DFT results

With rev-vdW-DF2+U, we obtain for Cu2InScO4 [P-3m1] an atomic volume of 13.4 Å3/atom.

With vdW-DF-C09, we obtain for In7GaGeSe7 [P3m1, No. 156] a formation energy from the elements of -0.35 eV per atom.

With PBE, we obtain for a 2D slab of TiO2 an ionisation energy of 7.88 eV.

Calculations on CaMnO2 [R-3m, No. 166] with PBE (remark: not the ground state) yield a formation energy from the elements of -2.10 eV per atom.

Calculations on Na3Cr3VO8 [C2/m] with PBE+U yield a lattice parameter a of 10.35 Å, a b of 6.045 Å, a lattice parameter c of 6.486 Å and a ∠(a, c) of the conventional cell of 122.2 deg.

Calculations on rocksalt TiN (+3% axial strain in the [001] direction) with PBEsol yield a theoretical density of 5.419 g cm⁻³, an average distance from each atom to its closest neighbor of 2.093 Å, a minimum first-shell distance around Ti of 2.093 Å, a longest Ti–X distance (X = first-shell neighbor) of 2.165 Å and an average lateral strain of -0.449 %. Experiment gives unstrained TiN (cubic (fcc), Fm-3m) a density of 5.4 g/cm³.

Calculations on GeSe2 [P-3m1, No. 164] with MS2 yield a density of electronic states g(E) within roughly 0.2 eV on either side of the Fermi level of 0.181 states/eV per atom and an average v_F of 2.994 10⁵ m/s.

With PBEsol, we obtain for EuScMn4P4 [P2/m, No. 10] (+2.4% axial strain in the [010] direction) a density of electronic states g(E) within roughly 0.2 eV on either side of the Fermi level of 0.787 states/eV per atom, a spin polarization P close to the Fermi level of 18.57 %, a largest single-site spin moment (m_max) of 6.350 μ_B, an energy relative to the unstrained structure of 3.444 meV atom⁻¹ and a longitudinal stress in uniaxial tension (+) or compression (−) of 3.167 GPa.